## BaSrHf2O6 (Imm2)
DFT-r2SCAN results
longest distance from Ba to its first shell of neighbours: 3.175 Å

## CaMg₂Bi₂ (P3̄m1)
DFT-r2SCAN results
shear modulus (Hill average): 26.09 GPa
Young's modulus (Hill average): 63.95 GPa
elastic constant C11: 76.69 GPa
elastic constant C12: 25.78 GPa
elastic constant C13: 19.48 GPa

## CSi₃ (P4̄m2)
SCAN results
density of states within about 0.2 eV of the Fermi level: 0.073 states/eV per atom

## Sr2MnFeO6 (Fm-3m)
DFT-PBE results
largest spin moment on one atom: 2.904 μB